| Compound | Space group | Case | Theory | Remark | Calculated E_gap [eV] | observed |
|---|---|---|---|---|---|---|
| HfSeTe | - | 2D sheet | HSE06 | - | 0.66 | - |
| ZrO2 | P42/nmc, tetragonal | - | r2SCAN | - | 4.57 | band gap = 5.8 eV (tetragonal) |
| GeO | Cmc21, orthorhombic | - | HSE06@PBE | - | 2.75 | - |
| Cd4SSe2Te | P3m1 | +1.5% biaxial strain in the (0001) plane, other dimensions held | r2SCAN | - | 0.47 | - |
| hexagonal ZnSe | - | under biaxial strain of +2.4% in the (10-10) plane, other dimensions fixed | HSE06@PBE | - | 1.85 | unstrained ZnSe (wurtzite, P63mc): band gap = 2.8 eV |
| MoSeTe | P63mc | - | HSE03 | - | 1.01 | - |
| BaSrO2 | R-3m, rhombohedral | - | WC | - | 2.59 | - |
| ZnO | P42/mnm, tetragonal | - | LDA | - | 1.05 | ZnO (wurtzite, P63mc): band gap = 3.2 eV |
| Ru3Co2 | P-3m1 | - | PBE | - | 0.00 | - |
| In2CH2 | I-4m2, tetragonal | - | PBE0 | - | 1.91 | - |
| GeSiO4 | Cmmm, orthorhombic | (001) biaxial strain, ε = +1% | HSE06@PBE | - | 4.91 | - |
| FeAlNP | P3m1, trigonal | - | LDA | not the ground state | 0.00 | - |